DFT results

PBEsol run on Cr2Pt6B [Fm-3m], (111) surface, 13.8 Å film finished: calculated electronic band gap = 0.0 eV
PBEsol run on Rh₂Zr, (100)-oriented slab, with a thickness of about 11 Å finished: vacuum work function = 4.0 eV
PBEsol run on ZnBa₃O₄ [R3̄c, rhombohedral], neutral Ba-on-Zn antisite (Ba(Zn)), 32-atom simulation cell, with respect to the elemental phases finished: formation energy E_f = 0.0 eV
r2SCAN run on In₅N₃P₂ [Cm, monoclinic], Hg replacing In (Hg(In)) (site 3 of 5), substituted fraction x = 1/15 finished: energy of substitution = 1.2 eV